Relaxed structures from a DFT study of a Si dangling bond (backed by three N) near the interface of Si3N4 on the polar faces of Al0.25Ga0.75N

They can include metastable forms and reference structures, such as a clean host or a free molecule. Learned potentials proposed many of the starting structures, and made any amorphous part.

A reaction's end (Al20Ga55H24N147Si50), relaxed in r2SCAN:
296
Lattice="11.4786 0 0 -0.4415 11.4701 0 -0.3003 -0.2072 23.7841" pbc="T T T"
H 7.337 10.265 0.017
N 10.218 1.197 0.477
N 0.061 6.624 0.521
N 9.202 4.395 0.675
N 7.01 1.966 0.781
N 3.849 2.702 0.835
N 0.783 3.525 0.826
N 6.127 4.986 0.793
N 2.146 8.892 0.84
N 10.582 9.674 0.816
N 4.321 11.064 0.768
N 1.653 0.409 0.938
N 3.135 5.803 0.895
N 8.326 7.358 0.925
N 5.279 8.039 0.928
N 7.494 10.407 1.004
Ga 8.762 2.487 1.241
Al 0.428 1.679 1.345
Ga 10.163 7.849 1.325
Al 9.273 10.965 1.313
Ga 6.558 0.259 1.409
Ga 3.376 0.883 1.432
Ga 5.702 3.159 1.417
Ga 2.606 4.095 1.448
Ga 10.976 4.865 1.39
Al 4.798 6.251 1.449
Ga 1.811 7.037 1.36
Al 0.855 10.184 1.413
Ga 7.871 5.557 1.456
Ga 3.921 9.327 1.503
Ga 7.026 8.624 1.567
N 9.245 10.933 3.23
N 0.377 1.753 3.263
N 8.805 2.508 3.25
N 10.982 4.84 3.303
N 10.122 7.836 3.287
N 0.876 10.07 3.32
N 6.543 0.195 3.361
N 3.506 0.947 3.379
N 5.676 3.308 3.366
N 2.596 4.058 3.393
N 7.844 5.539 3.375
N 4.839 6.319 3.364
N 1.757 7.102 3.355
N 3.912 9.313 3.422
N 6.969 8.605 3.466
Ga 1.699 0.441 3.917
Ga 10.117 1.238 3.938
Ga 7.014 2.001 3.932
Al 3.058 5.824 3.932
Ga 10.562 9.643 3.928
Ga 3.914 2.746 3.988
Ga 0.823 3.515 3.959
Ga 9.221 4.277 3.952
Al 6.104 5.046 3.974
Ga -0.015 6.602 3.985
Ga 8.355 7.334 3.983
Al 5.232 8.071 4.015
Al 2.151 8.848 3.992
Ga 7.473 10.432 3.972
Ga 4.36 11.14 4.033
N 3.009 5.84 5.85
N 1.703 0.456 5.888
N 10.109 1.224 5.89
N 6.997 1.952 5.901
N 3.902 2.747 5.928
N 0.787 3.541 5.914
N 9.264 4.295 5.9
N 6.115 5.039 5.857
N -0.018 6.554 5.936
N 8.348 7.355 5.915
N 5.2 8.123 5.891
N 2.173 8.846 5.892
N 10.546 9.647 5.878
N 7.432 10.453 5.921
N 4.379 11.126 5.983
Al 6.556 0.209 6.534
Ga 8.772 2.494 6.512
Ga 5.677 3.254 6.534
Ga 2.578 4.047 6.527
Al 10.994 4.798 6.52
Ga 7.883 5.552 6.497
Ga 4.784 6.315 6.522
Al 1.731 7.092 6.494
Ga 10.126 7.87 6.532
Ga 6.986 8.64 6.503
Al 3.901 9.361 6.522
Ga 0.841 10.141 6.548
Ga 9.222 10.913 6.542
Ga 3.462 0.96 6.564
Ga 0.395 1.735 6.557
N 6.539 0.214 8.435
N 10.998 4.788 8.414
N 7.829 5.551 8.43
N 1.731 7.094 8.381
N 6.946 8.625 8.445
N 3.924 9.327 8.41
N 3.426 1.002 8.525
N 0.422 1.699 8.526
N 8.761 2.499 8.452
N 5.633 3.283 8.49
N 2.615 4.006 8.485
N 4.83 6.314 8.477
N 10.111 7.909 8.471
N 0.852 10.19 8.519
N 9.216 10.913 8.491
Ga 9.204 4.31 9.024
Ga -0.034 6.601 9.026
Ga 8.317 7.359 9.01
Al 5.223 8.09 9.031
Ga 10.092 1.233 9.109
Ga 6.982 1.998 9.092
Al 3.901 2.757 9.109
Ga 0.846 3.515 9.136
Al 6.108 5.031 9.053
Ga 3.024 5.813 9.097
Ga 2.157 8.856 9.115
Ga 7.431 10.407 9.083
Ga 4.311 11.132 9.066
Al 1.721 0.452 9.17
Ga 10.564 9.693 9.189
N 9.192 4.315 10.944
N 6.123 5.004 10.944
N -0.019 6.642 10.946
N 8.337 7.385 10.916
N 5.203 8.088 10.915
N 3.899 2.769 11.009
N 2.962 5.842 11.043
N 7.427 10.412 11.042
N 4.257 11.049 11.003
N 1.685 0.454 11.094
N 10.067 1.296 11.05
N 7.034 1.986 11.061
N 0.817 3.495 11.133
N 2.176 8.806 11.081
N 10.557 9.757 11.203
Ga 10.963 4.866 11.523
Ga 6.46 0.172 11.582
Al 8.783 2.58 11.57
Ga 5.666 3.236 11.642
Ga 7.857 5.623 11.574
Ga 4.781 6.275 11.566
Ga 10.093 7.903 11.591
Ga 6.973 8.598 11.561
Al 3.923 9.269 11.613
Ga 3.472 0.97 11.713
Al 0.35 1.707 11.655
Al 1.665 7.071 11.68
Ga 2.599 4.061 11.798
Ga 9.127 11.026 11.756
Ga 0.941 10.117 11.872
H 0.226 1.513 13.233
H 3.71 1.13 13.29
N 6.08 0.023 13.41
N 8.936 2.947 13.373
N 10.779 5.203 13.443
N 6.959 8.286 13.446
N 8.062 5.776 13.486
N 4.996 6.118 13.463
N 1.378 7.154 13.55
N 9.976 7.824 13.478
N 4.045 8.697 13.562
N 5.558 3.158 13.737
N 2.93 4.299 13.675
N 9.01 0 13.792
N 1.567 9.832 13.815
H -0.029 4.542 13.868
Si 9.132 4.569 13.921
H 6.529 3.412 13.957
Si 8.379 7.423 13.992
H 4.242 9.632 13.959
Si -0.236 6.846 14.103
Si 5.472 7.626 14.057
Si 4.531 4.678 14.235
H 0.441 2.669 14.294
Si 2.372 8.341 14.325
H 9.309 10.977 14.35
Si 5.592 1.355 14.441
Si 6.942 11.194 14.47
Si 8.827 1.726 14.553
N 0.538 3.401 15.011
N 7.25 1.393 15.133
Si 2.159 3.918 15.145
Si 0.887 10.61 15.105
N 1.523 0.812 15.377
N 10.658 10.664 15.517
N 9.17 4.316 15.587
N 3.356 2.748 15.709
N 8.446 7.878 15.688
N 4.647 0.472 15.757
N 10.08 1.837 15.757
N -0.428 6.784 15.846
N 5.672 7.66 15.771
N 6.562 10.185 15.765
Si 10.588 3.459 16.014
N 4.674 4.862 15.969
N 2.796 8.034 16.014
Si -0.105 0.821 16.124
Si 3.02 1.185 16.143
H 9.008 5.108 16.195
N 1.927 5.249 16.298
Si 7.022 8.606 16.279
Si 9.771 7.593 16.735
N 1.261 10.015 16.742
Si 4.526 3.357 16.837
Si 4.358 7.906 16.788
Si 5.248 10.864 16.76
H 6.412 2.063 16.891
Si 0.447 5.751 16.987
Si 3.417 5.401 17.135
Si -0.39 10.208 17.138
Si 2.493 9.16 17.436
N 4.224 9.585 17.375
N 11.021 4.214 17.456
N 5.696 2.373 17.556
H 6.709 6.068 17.702
N -0.149 0.332 17.849
N 2.616 1.336 17.802
N 10.252 8.937 17.773
N 9.306 6.444 17.913
N 6.855 0.136 18.005
N 4.024 6.716 18.025
N 7.113 8.808 17.985
N 3.498 3.974 18.07
H 2.046 0.599 18.188
N 0.463 6.797 18.378
H 8.719 2.105 18.489
Si 7.844 5.995 18.633
Si 7.395 10.396 18.71
Si 2.64 2.727 18.8
Si 9.997 3.886 18.879
Si 5.925 1.287 18.975
N 9.605 2.204 18.981
N 8.289 4.427 19.159
Si 10.468 6.508 19.192
N 2.072 8.822 19.17
Si 10.367 0.701 19.27
N 8.991 10.694 19.356
Si 6.517 8.183 19.531
Si 10.099 9.304 19.483
Si 1.493 7.239 19.693
N 4.971 -0.025 19.792
N 1.215 2.994 19.78
N 10.845 4.981 19.907
N 2.363 5.76 19.901
Si 4.196 6.363 19.871
N 4.907 8.06 20.021
N 3.715 2.349 20.064
N 5.401 4.942 20.08
N 7.461 6.885 20.096
N 6.339 2.487 20.201
N 9.867 7.78 20.159
N 6.673 9.812 20.155
Si 7.083 4.031 20.287
N 2.142 0.302 20.368
Si 1.041 4.635 20.389
N -0.035 9.881 20.445
Si 1.712 10.047 20.422
Si 4.856 3.403 20.611
Si 4.81 9.785 20.611
Si 3.765 0.763 20.651
Si 1.126 1.59 20.898
N 10.989 0.928 20.997
H -0.392 10.7 20.955
Si 8.668 7.383 21.316
N 0.694 7.37 21.392
H 0.176 8.25 21.378
N 3.142 9.854 21.52
N 3.729 6.713 21.779
H 3.147 7.554 21.795
Si 7.27 10.115 21.76
N 8.377 0.297 22.027
N 7.411 4.197 22.027
N 0.765 4.831 22.138
N 9.532 6.029 22.212
N 8.193 8.754 22.181
N 5.538 10.155 22.243
N 4.082 0.932 22.331
N 4.537 3.661 22.298
H 3.241 5.987 22.309
H 4.586 6.945 22.262
H 7.582 0.833 22.396
Si 9.826 1.253 22.372
N 1.688 2.301 22.38
N 10.149 3.027 22.38
H 5.878 6.082 22.479
Si -0.175 6.24 22.473
Si 8.998 4.379 22.678
Si 5.883 4.654 22.83
Si 4.056 10.816 22.798
Si 3.439 2.406 22.895
Si 0.398 3.355 22.883
H 1.906 8.697 23.603
H 10.23 9.448 23.575
H 7.96 7.304 23.698
H 5.053 7.979 23.706

A reaction's end (Al20Ga55H24N147Si50), relaxed in r2SCAN:
296
Lattice="11.4786 0 0 -0.4415 11.4701 0 -0.3003 -0.2072 23.7841" pbc="T T T"
H 7.267 10.34 0.007
N 10.189 1.214 0.461
N 0.037 6.641 0.533
N 9.144 4.431 0.661
N 6.05 5.104 0.675
N 6.976 2.009 0.768
N 3.816 2.726 0.814
N 0.727 3.533 0.825
N 2.122 8.915 0.848
N 10.563 9.696 0.824
N 4.304 11.086 0.774
N 1.634 0.431 0.947
N 3.091 5.826 0.903
N 8.338 7.406 0.964
N 5.235 8.088 0.963
N 7.466 10.446 0.993
Ga 8.731 2.514 1.223
Al 0.396 1.69 1.345
Al 9.248 10.985 1.306
Ga 6.53 0.301 1.411
Ga 3.358 0.904 1.435
Ga 5.672 3.225 1.354
Ga 2.562 4.114 1.432
Ga 10.931 4.887 1.384
Ga 7.81 5.6 1.417
Al 4.743 6.304 1.449
Ga 1.78 7.063 1.371
Ga 10.169 7.877 1.364
Al 0.834 10.206 1.415
Ga 3.883 9.366 1.532
Ga 7 8.664 1.563
N 8.783 2.531 3.235
N 9.223 10.953 3.226
N 0.352 1.77 3.262
N 5.653 3.351 3.32
N 10.953 4.862 3.298
N 7.808 5.565 3.344
N 10.111 7.859 3.313
N 0.857 10.092 3.325
N 6.522 0.225 3.361
N 3.488 0.973 3.378
N 2.567 4.078 3.381
N 4.811 6.347 3.363
N 1.734 7.125 3.365
N 3.886 9.343 3.444
N 6.948 8.633 3.463
Ga 1.68 0.462 3.916
Ga 10.09 1.259 3.934
Ga 6.988 2.037 3.912
Ga 9.189 4.303 3.936
Al 3.033 5.843 3.929
Ga 10.544 9.67 3.938
Ga 3.896 2.776 3.97
Ga 0.796 3.533 3.953
Al 6.078 5.075 3.965
Ga -0.033 6.617 3.996
Ga 8.331 7.355 3.975
Al 5.211 8.097 4.017
Al 2.127 8.87 4.005
Ga 7.452 10.458 3.972
Ga 4.341 11.168 4.04
N 6.101 5.055 5.848
N 2.994 5.854 5.848
N 1.69 0.472 5.888
N 10.092 1.24 5.886
N 6.98 1.973 5.886
N 3.891 2.765 5.914
N 0.771 3.556 5.909
N 9.246 4.313 5.887
N -0.032 6.566 5.943
N 8.333 7.369 5.91
N 5.187 8.139 5.893
N 2.157 8.861 5.902
N 10.532 9.665 5.885
N 7.418 10.47 5.921
N 4.365 11.143 5.987
Al 6.544 0.228 6.53
Ga 8.755 2.512 6.504
Ga 5.664 3.272 6.528
Ga 2.565 4.061 6.521
Al 10.978 4.81 6.518
Ga 7.868 5.567 6.494
Ga 4.771 6.33 6.52
Al 1.718 7.104 6.498
Ga 10.111 7.884 6.532
Ga 6.974 8.655 6.504
Al 3.889 9.377 6.524
Ga 9.207 10.93 6.544
Ga 3.449 0.979 6.561
Ga 0.38 1.75 6.553
Ga 0.828 10.158 6.554
N 6.535 0.224 8.432
N 8.754 2.509 8.445
N 10.989 4.795 8.412
N 7.823 5.559 8.428
N 1.726 7.101 8.384
N 6.943 8.632 8.446
N 3.921 9.335 8.412
N 3.42 1.01 8.523
N 0.415 1.707 8.524
N 5.627 3.292 8.485
N 2.61 4.012 8.48
N 4.826 6.322 8.475
N 10.105 7.916 8.472
N 0.846 10.198 8.524
N 9.21 10.921 8.492
Ga 9.197 4.317 9.025
Ga -0.04 6.607 9.027
Ga 8.312 7.366 9.015
Al 5.22 8.096 9.033
Ga 10.085 1.242 9.107
Ga 6.977 2.006 9.09
Al 3.896 2.764 9.105
Ga 0.841 3.522 9.133
Al 6.104 5.038 9.052
Ga 3.02 5.819 9.095
Ga 2.154 8.863 9.117
Ga 7.425 10.414 9.084
Ga 4.306 11.141 9.065
Al 1.716 0.46 9.17
Ga 10.558 9.699 9.192
N 9.194 4.314 10.946
N 6.127 5.003 10.944
N -0.016 6.643 10.948
N 8.341 7.383 10.922
N 5.209 8.088 10.919
N 10.067 1.297 11.049
N 3.902 2.768 11.003
N 2.967 5.841 11.041
N 7.429 10.411 11.044
N 4.26 11.05 11.004
N 1.685 0.455 11.094
N 7.037 1.985 11.058
N 0.82 3.497 11.13
N 2.181 8.806 11.081
N 10.558 9.756 11.209
Ga 10.967 4.866 11.524
Ga 6.463 0.171 11.585
Al 8.784 2.58 11.574
Ga 5.668 3.232 11.638
Ga 7.861 5.62 11.581
Ga 4.784 6.273 11.567
Ga 10.098 7.901 11.6
Ga 6.98 8.597 11.569
Al 3.929 9.269 11.616
Ga 3.474 0.97 11.712
Al 0.35 1.709 11.653
Al 1.671 7.07 11.679
Ga 2.606 4.059 11.793
Ga 9.13 11.027 11.756
Ga 0.946 10.114 11.872
H 0.221 1.515 13.229
H 3.712 1.123 13.287
N 6.094 0.011 13.414
N 8.94 2.94 13.38
N 10.794 5.192 13.448
N 8.076 5.764 13.494
N 5.01 6.105 13.463
N 9.994 7.811 13.491
N 6.977 8.274 13.454
N 1.398 7.139 13.55
N 4.06 8.685 13.566
N 5.578 3.141 13.731
N 2.956 4.278 13.666
N 9.023 -0.01 13.794
N 1.583 9.814 13.814
H 6.552 3.391 13.945
H -0.013 4.528 13.868
Si 9.148 4.559 13.932
Si 8.396 7.408 14.002
H 4.257 9.618 13.966
Si -0.212 6.832 14.111
Si 5.487 7.612 14.059
Si 4.558 4.656 14.23
H 0.459 2.655 14.292
Si 2.39 8.324 14.33
H 9.322 10.965 14.346
Si 5.608 1.341 14.449
Si 6.956 11.178 14.476
Si 8.84 1.716 14.559
N 0.561 3.388 15.006
N 7.264 1.378 15.142
Si 2.183 3.9 15.133
Si 0.901 10.592 15.101
N 1.529 0.795 15.354
N 10.673 10.639 15.518
N 9.203 4.31 15.599
N 3.379 2.726 15.701
N 8.467 7.849 15.706
N 4.658 0.449 15.759
N 10.101 1.828 15.755
N 5.686 7.64 15.771
N 6.582 10.164 15.77
N -0.384 6.777 15.86
Si 10.62 3.449 16.021
N 4.709 4.831 15.964
N 2.813 8.018 16.022
Si -0.094 0.8 16.118
Si 3.024 1.165 16.127
H 9.042 5.102 16.207
N 1.966 5.244 16.267
Si 7.036 8.581 16.283
Si 9.806 7.573 16.741
N 1.286 10.009 16.741
Si 4.539 3.333 16.843
Si 4.377 7.883 16.797
Si 5.261 10.842 16.764
H 6.43 2.056 16.929
Si 0.506 5.74 16.994
Si 3.453 5.388 17.111
Si -0.366 10.19 17.137
Si 2.512 9.148 17.444
N 4.245 9.56 17.385
N 11.074 4.199 17.463
N 5.697 2.349 17.582
H 6.799 6.047 17.702
N -0.142 0.309 17.846
N 2.579 1.322 17.771
N 10.298 8.91 17.779
N 9.391 6.421 17.931
N 6.847 0.106 18.011
N 4.063 6.682 18.03
N 7.103 8.773 17.991
N 3.484 3.966 18.056
H 2.009 0.586 18.16
N 0.595 6.742 18.421
H 8.737 2.128 18.495
Si 7.922 5.989 18.649
Si 7.383 10.364 18.714
Si 2.67 2.694 18.781
Si 10.056 3.877 18.895
Si 5.911 1.246 18.999
N 9.639 2.198 18.961
N 8.355 4.422 19.193
Si 10.568 6.491 19.204
N 2.1 8.83 19.184
Si 10.362 0.68 19.258
N 8.986 10.669 19.34
Si 6.512 8.145 19.54
Si 10.116 9.291 19.482
N 4.979 -0.108 19.807
N 1.313 3 19.829
Si 1.603 7.24 19.763
N 3.841 2.228 19.928
N 5.463 4.784 19.922
N 10.928 4.962 19.924
Si 4.308 6.23 19.884
N 2.518 5.808 20.102
N 7.499 6.882 20.099
N 9.922 7.758 20.145
N 4.915 7.965 20.102
N 6.446 2.406 20.242
N 6.658 9.77 20.159
Si 7.09 4.019 20.255
N 2.129 0.29 20.362
Si 1.711 10.033 20.434
Si 1.123 4.636 20.455
N -0.035 9.875 20.455
Si 3.765 0.689 20.638
Si 4.925 3.277 20.573
Si 4.797 9.726 20.641
Si 1.116 1.573 20.902
N 10.973 0.936 20.989
H -0.395 10.687 20.971
Si 8.722 7.405 21.295
N 0.713 7.358 21.412
H 0.18 8.229 21.373
N 3.141 9.841 21.532
Si 7.289 10.132 21.742
N 8.35 0.32 21.987
N 7.266 4.41 22.006
N 4.583 6.099 22.043
N 8.303 8.828 22.124
H 7.53 0.885 22.235
N 4.491 3.54 22.221
N 0.762 4.82 22.177
N 9.529 6.049 22.21
H 4.831 7.064 22.195
N 4.039 0.896 22.323
N 5.544 10.123 22.261
Si 9.788 1.276 22.353
N 1.633 2.272 22.397
N 10.058 3.054 22.361
H 3.665 5.938 22.469
Si -0.168 6.242 22.489
H 6.721 7.572 22.551
Si 8.903 4.438 22.671
Si 5.631 4.751 22.707
H 6.501 6.923 22.845
Si 4.048 10.796 22.805
Si 3.387 2.363 22.881
Si 0.338 3.347 22.883
H 1.904 8.7 23.611
H 10.2 9.451 23.584
H 8.041 7.342 23.741
H 4.965 8.02 23.74

A reaction's end (Al20Ga55H24N147Si50), relaxed in r2SCAN:
296
Lattice="11.4786 0 0 -0.4415 11.4701 0 -0.3003 -0.2072 23.7841" pbc="T T T"
H 7.265 10.321 0.023
N 10.197 1.207 0.474
N 0.045 6.638 0.539
N 9.17 4.416 0.672
N 6.034 5.1 0.731
N 6.984 1.998 0.785
N 3.826 2.728 0.828
N 0.757 3.533 0.836
N 10.562 9.691 0.821
N 4.303 11.087 0.774
N 1.636 0.427 0.947
N 8.301 7.391 0.922
N 2.123 8.907 0.859
N 5.248 8.066 0.974
N 7.464 10.438 1.006
N 3.082 5.832 1.066
Ga 8.734 2.515 1.23
Ga 5.691 3.246 1.336
Ga 10.133 7.866 1.326
Al 9.247 10.981 1.31
Ga 6.532 0.299 1.423
Ga 3.361 0.907 1.433
Al 0.401 1.688 1.352
Ga 10.939 4.877 1.393
Ga 7.802 5.584 1.399
Ga 1.749 7.079 1.431
Al 0.834 10.203 1.419
Ga 2.569 4.084 1.48
Al 4.78 6.294 1.544
Ga 3.897 9.356 1.519
Ga 7.002 8.654 1.576
N 8.789 2.525 3.244
N 9.225 10.948 3.23
N 0.355 1.766 3.268
N 5.66 3.344 3.329
N 10.963 4.856 3.307
N 7.817 5.558 3.344
N 10.1 7.852 3.29
N 0.857 10.089 3.328
N 6.524 0.218 3.371
N 3.49 0.967 3.381
N 2.572 4.063 3.419
N 4.822 6.347 3.426
N 1.723 7.13 3.404
N 3.891 9.335 3.44
N 6.951 8.63 3.476
Ga 1.683 0.46 3.919
Ga 10.093 1.254 3.937
Ga 6.99 2.034 3.911
Ga 9.194 4.299 3.936
Al 3.032 5.838 3.943
Ga 10.542 9.659 3.93
Ga 3.912 2.766 3.982
Ga 0.797 3.526 3.97
Al 6.094 5.062 3.981
Ga -0.048 6.617 4.002
Ga 8.331 7.344 3.974
Al 5.217 8.102 4.038
Al 2.13 8.875 4.015
Ga 7.456 10.454 3.976
Ga 4.342 11.161 4.04
N 1.692 0.47 5.892
N 10.096 1.236 5.89
N 6.985 1.968 5.891
N 3.897 2.759 5.926
N 0.771 3.552 5.923
N 9.25 4.309 5.891
N 6.108 5.049 5.864
N 2.994 5.852 5.862
N -0.036 6.565 5.949
N 8.335 7.365 5.912
N 5.19 8.143 5.91
N 2.161 8.864 5.91
N 10.534 9.66 5.881
N 7.422 10.467 5.926
N 4.367 11.14 5.989
Al 6.546 0.226 6.53
Ga 8.758 2.508 6.504
Ga 5.67 3.265 6.533
Ga 2.568 4.056 6.524
Al 10.978 4.808 6.522
Ga 7.875 5.564 6.498
Ga 4.774 6.326 6.519
Al 1.716 7.104 6.498
Ga 10.11 7.882 6.534
Ga 6.98 8.653 6.506
Al 3.891 9.378 6.532
Ga 9.211 10.927 6.542
Ga 3.451 0.975 6.563
Ga 0.382 1.745 6.558
Ga 0.827 10.157 6.553
N 6.536 0.222 8.433
N 8.757 2.507 8.448
N 10.99 4.794 8.418
N 7.827 5.558 8.432
N 1.724 7.102 8.384
N 6.947 8.631 8.449
N 3.921 9.336 8.418
N 3.42 1.008 8.525
N 0.417 1.705 8.528
N 5.631 3.288 8.49
N 2.61 4.01 8.484
N 4.827 6.32 8.477
N 10.106 7.917 8.474
N 0.845 10.198 8.525
N 9.213 10.92 8.493
Ga 9.198 4.315 9.027
Al 6.107 5.036 9.048
Ga -0.041 6.607 9.026
Ga 8.315 7.364 9.014
Al 5.222 8.096 9.027
Ga 10.086 1.241 9.107
Ga 6.981 2.003 9.089
Al 3.898 2.761 9.101
Ga 0.84 3.521 9.131
Ga 3.02 5.819 9.087
Ga 2.152 8.863 9.114
Ga 7.428 10.414 9.081
Ga 4.308 11.142 9.064
Al 1.718 0.459 9.17
Ga 10.558 9.699 9.191
N 9.193 4.313 10.95
N 6.129 5.002 10.94
N -0.018 6.644 10.947
N 8.344 7.382 10.921
N 5.211 8.09 10.913
N 3.903 2.766 10.999
N 2.964 5.843 11.033
N 7.432 10.413 11.041
N 4.262 11.053 11.003
N 1.689 0.457 11.096
N 10.069 1.297 11.051
N 7.04 1.981 11.06
N 0.817 3.496 11.13
N 2.179 8.808 11.079
N 10.558 9.757 11.209
Ga 10.966 4.868 11.522
Ga 4.783 6.274 11.548
Ga 6.466 0.168 11.583
Al 8.786 2.579 11.576
Ga 5.671 3.23 11.625
Ga 7.86 5.621 11.579
Ga 10.098 7.902 11.599
Ga 6.984 8.598 11.557
Al 3.928 9.27 11.603
Ga 3.479 0.972 11.709
Al 0.351 1.708 11.652
Al 1.669 7.072 11.671
Ga 2.603 4.059 11.775
Ga 9.131 11.027 11.754
Ga 0.943 10.119 11.866
H 0.225 1.503 13.229
H 3.739 1.13 13.29
N 6.093 -0.002 13.412
N 8.942 2.942 13.382
N 10.791 5.199 13.448
N 5.005 6.109 13.444
N 6.98 8.281 13.443
N 8.072 5.768 13.495
N 1.392 7.148 13.542
N 9.992 7.816 13.491
N 2.953 4.27 13.648
N 4.057 8.692 13.55
N 5.576 3.138 13.716
N 9.022 -0.008 13.796
N 1.573 9.83 13.809
H 6.549 3.386 13.936
H -0.018 4.531 13.864
Si 9.146 4.563 13.93
H 4.26 9.625 13.946
Si 8.395 7.413 14
Si 5.49 7.616 14.032
Si -0.216 6.838 14.11
Si 4.557 4.652 14.196
H 0.441 2.641 14.279
Si 2.381 8.341 14.306
H 9.32 10.967 14.349
Si 5.597 1.333 14.433
Si 6.956 11.177 14.475
Si 8.836 1.716 14.56
N 0.549 3.381 14.987
N 7.255 1.378 15.134
Si 2.171 3.887 15.106
Si 0.891 10.598 15.103
N 1.521 0.8 15.374
N 10.665 10.64 15.527
N 9.202 4.314 15.597
N 3.368 2.731 15.699
N 5.69 7.649 15.743
N 8.464 7.852 15.707
N 4.653 0.453 15.758
N 10.092 1.828 15.765
N 6.588 10.169 15.777
N 4.713 4.827 15.926
N -0.386 6.784 15.861
Si 10.617 3.449 16.014
N 2.803 8.039 15.995
Si -0.105 0.799 16.134
Si 3.021 1.17 16.137
H 9.044 5.104 16.208
N 1.949 5.242 16.235
Si 7.036 8.583 16.288
Si 9.801 7.574 16.745
Si 4.37 7.927 16.727
N 1.28 10.013 16.742
Si 4.546 3.337 16.82
Si 5.268 10.855 16.765
H 6.43 2.054 16.904
Si 3.446 5.382 17.029
Si 0.497 5.741 16.992
Si -0.371 10.187 17.147
Si 2.507 9.159 17.44
N 4.242 9.568 17.372
N 11.078 4.197 17.456
N 5.7 2.354 17.558
H 6.796 6.029 17.699
N 2.598 1.348 17.786
N 10.296 8.905 17.79
N -0.144 0.304 17.858
N 9.389 6.42 17.933
N 4.062 6.691 17.921
N 6.849 0.108 18.02
N 3.515 4.003 18.046
N 7.082 8.761 18
H 2.025 0.622 18.189
N 0.594 6.736 18.429
H 8.767 2.113 18.463
Si 7.92 5.969 18.648
Si 7.371 10.351 18.729
Si 2.692 2.729 18.789
Si 10.06 3.869 18.886
Si 5.908 1.264 18.988
N 9.646 2.188 18.972
N 8.358 4.399 19.161
Si 10.557 6.497 19.214
N 2.108 8.838 19.177
Si 10.365 0.67 19.277
N 8.978 10.659 19.358
Si 10.112 9.282 19.496
Si 4.294 6.259 19.616
Si 6.511 8.114 19.566
N 4.974 -0.082 19.801
N 1.309 3.013 19.813
Si 1.596 7.259 19.769
N 10.921 4.959 19.921
N 3.839 2.296 19.966
N 5.42 4.927 20.105
N 2.554 5.84 20.077
N 7.515 6.86 20.09
N 4.895 7.908 20.103
N 6.411 2.445 20.198
N 9.914 7.755 20.171
N 6.64 9.746 20.17
Si 7.193 3.964 20.327
N 2.149 0.309 20.36
Si 1.106 4.633 20.444
N -0.022 9.878 20.447
Si 1.723 10.053 20.428
Si 3.78 0.739 20.642
Si 4.932 3.349 20.631
Si 4.787 9.733 20.645
Si 1.132 1.586 20.907
N 10.992 0.926 20.992
H -0.382 10.69 20.965
Si 8.701 7.363 21.325
N 0.727 7.36 21.412
H 0.193 8.23 21.375
N 3.141 9.847 21.53
H 3.375 5.773 21.782
Si 7.272 10.092 21.768
N 8.371 0.284 22.012
N 7.396 4.222 22.006
N 0.801 4.832 22.174
N 9.558 6.026 22.216
N 8.233 8.757 22.163
H 7.567 0.834 22.34
N 4.069 0.925 22.324
N 4.555 3.607 22.274
H 4.13 7.095 22.325
N 5.532 10.128 22.259
Si 9.815 1.258 22.373
N 1.677 2.29 22.39
N 10.142 3.032 22.381
N 3.989 6.109 22.528
Si -0.161 6.24 22.496
H 6.33 6.321 22.486
Si 8.953 4.386 22.67
Si 5.633 5.019 22.709
Si 4.05 10.816 22.806
Si 3.444 2.412 22.889
Si 0.385 3.346 22.893
H 3.355 5.974 23.38
H 1.89 8.678 23.621
H 10.208 9.461 23.58
H 7.924 7.345 23.696
H 5.042 7.939 23.747
